{"formula": "SiBr4/monoclinic HfO2(-111) adsorption system, bare surface", "case": "molecularly adsorbed at 0.76 per nm²", "xc": "r²SCAN+rVV10", "remark": "at best metastable, as a reacted form is lower in r2SCAN+rVV10; a bond of the surface opens", "q_ads (Bader, net) [e]": 0.15, "shift in the local vacuum level above the surface upon adsorption [eV]": 0.56}